{"formula": "InAl3P2As2", "sg": "Cm", "xc": "DFT-r2SCAN", "Debye temperature from elastic constants [K]": 400.7}
{"formula": "Zr2Ru3NiSi2Ge", "sg": "Amm2", "xc": "PET-OMat-S (machine-learned potential)", "Debye temperature from elastic constants [K]": 412.8}
{"formula": "RuBC", "sg": "Amm2", "xc": "DFT-r2SCAN", "Debye temperature from elastic constants [K]": 745.6}
{"formula": "ZrHf2Se", "sg": "Cmcm", "xc": "DFT-r2SCAN", "Debye temperature from elastic constants [K]": 283.6}
{"formula": "HfTiS4", "sg": "Imma", "xc": "MACE-MPA-0 (machine-learned potential)", "Debye temperature from elastic constants [K]": 298.3}
{"formula": "MgNi5Te6", "sg": "P-31m", "xc": "DFT-r2SCAN", "Debye temperature from elastic constants [K]": 225.0}
{"formula": "Al5PAsSb3", "sg": "Imm2", "xc": "PET-MAD-S 1.6 (machine-learned potential)", "Debye temperature from elastic constants [K]": 332.0}
{"formula": "Ba2Sn2S3O3", "sg": "Fmmm", "xc": "SevenNet-l3i5 (machine-learned potential)", "Debye temperature from elastic constants [K]": 343.0}
{"formula": "CaNb2Pt2", "sg": "Fmmm", "xc": "DFT-PBEsol", "Debye temperature from elastic constants [K]": 133.0}
{"formula": "TiTaWAl", "sg": "P4mm", "xc": "DFT-PBEsol", "Debye temperature from elastic constants [K]": 350.8}
{"formula": "GdScO3", "sg": "Pnma", "xc": "DFT-r2SCAN", "Debye temperature from elastic constants [K]": 522.1}
{"formula": "ZrNbNiP", "sg": "P21/m", "xc": "DFT-PBEsol", "Debye temperature from elastic constants [K]": 497.2}